1. TiBiO3 (space group Pm-3m): LDA bulk modulus 208 GPa
2. beta1-NiZn (space group P4/mmm, tetragonal): PET-OMat-S (machine-learned potential) bulk modulus 149 GPa
3. BC8 Si: GGA-PBE bulk modulus 83 GPa; vs measured: bulk modulus = 117 GPa (Si-III (bc8), pressure derivative fixed at 5, compression)
4. MnSnNP (space group P3m1): MACE-MPA-0 (machine-learned potential) bulk modulus 56 GPa
5. MgZnHf2O6 (space group R3, rhombohedral): SevenNet-0 (machine-learned potential) bulk modulus 152 GPa
6. Ta2S5 (space group Cmmm, orthorhombic): GGA-PBE bulk modulus 77 GPa
7. VNbC2 (space group P4/mmm, tetragonal): RPBE bulk modulus 285 GPa
8. CoAl (space group Pm-3m), on the lattice of RuAl: GGA-PBEsol bulk modulus 92 GPa; vs measured: unstrained CoAl (CsCl type, Pm-3m): bulk modulus = 162 GPa
9. SiSn (space group P63mc, hexagonal): LDA bulk modulus 66 GPa
10. MgZn4S5 (space group R3m, rhombohedral): PET-OMat-S (machine-learned potential) bulk modulus 66 GPa
11. BaPtPb (space group P-6m2, hexagonal): PET-MAD-S 1.6 (machine-learned potential) bulk modulus 48 GPa
12. HfTaAlC (space group P-3m1, trigonal): PET-MAD-S 1.6 (machine-learned potential) bulk modulus 151 GPa